DFT results

Calculations on Cs3La2DySe6 (space group C2/m) with r2SCAN+rVV10 yield an electron DOS effective mass of 1.3 m₀, an electron effective density of states (Nc) at 300 K of 3.6e+19 per cm³, an energy separation between the two lowest conduction bands of 0.31 eV, a hole effective mass mp* of 1.0 m₀, a mh* (DOS) of 1.9 m₀ and a Nv at 300 K of 6.7e+19 per cm³.
Calculations on hexagonal ScHfPt4Ga2 (space group P-6m2, No. 187) with r²SCAN yield an interband imaginary permittivity ε″ at 3 eV of 16 and an interband imaginary permittivity ε″ at 5 eV of 8.5.
With r²SCAN, we obtain for monoclinic Ba3LaPt2O9 (space group C2/c, No. 15) an occupation n_5d per Pt atom of 7.5, a centroid of the occupied Pt 5d PDOS (EF = 0) of -4.02 eV, an occupation n_2p per O atom of 5.0 and a centroid of the occupied O 2p PDOS (EF = 0) of -2.75 eV.
Calculations on MnSc2NpO8 (space group Cmmm) with HSE yield a computed band gap of 2.62 eV.
With r2SCAN+rVV10, we obtain for orthorhombic Gd(OH)2Cl (space group Pnma, No. 62) an electron DOS effective mass of 20 m₀, an electron effective density of states (Nc) at 300 K of 2.3e+21 per cm³, a spacing of the two lowest conduction bands in the spin channel of the CBM of 0.00 eV, an energy distance to the bottom of the conduction band of opposite spin of 0.04 eV, a hole effective mass mp* of 1.9 m₀ and a mh* (DOS) of 2.1 m₀.
With r2SCAN+rVV10, we obtain for triclinic K2BiHCl6 (space group P1, No. 1) an electron DOS effective mass of 4.1 m₀, an electron effective density of states (Nc) at 300 K of 2.1e+20 per cm³, an energy separation between the two lowest conduction bands of 0.47 eV, a hole effective mass mp* of 5.8 m₀, a mh* (DOS) of 6.7 m₀ and a Nv at 300 K of 4.3e+20 per cm³.
With r2SCAN+rVV10, we obtain for monoclinic Cs2NbBr4F2 (space group C2/m, No. 12) a TN of 6.9 K, a magnetic transition temperature (MFA) of 12 K, a Curie–Weiss temperature of -12 K, a magnon bandwidth of 6.2 meV, a highest magnon speed of 5.1 km s⁻¹ and a smallest spin wave velocity of 0.76 km s⁻¹.
Calculations on CuCrTeO6 (space group P42nm) with r2SCAN+U yield a formation enthalpy of -1.35 eV per atom.
With r2SCAN+U, we obtain for cubic Ra2MgPuO6 (space group Fm-3m, No. 225) a computed direct gap Eg^dir of 1.32 eV and a computed band gap with SOC of 1.18 eV.
Calculations on monoclinic WP4O12 (space group C2/m, No. 12) with r2SCAN+U yield an elastic stiffness C46 of -6.7 GPa.
Calculations on trigonal RaPtTeO6 (space group P312, No. 149) with r²SCAN yield an in-plane (ab) electron effective mass of 1.3 m₀ and an electron effective mass me* along the c direction of 7.0 m₀.
Calculations on Y5RuAg4 (space group P4/mmm) with r²SCAN yield a principal component of the electric field gradient at the ruthenium site of 1.40 ×10²¹ V/m², an EFG asymmetry (Ru) of 0.00, a magnitude of the Ru quadrupole coupling constant of 15.6 MHz and a highest ν_NQR(Ru) of 4.67 MHz.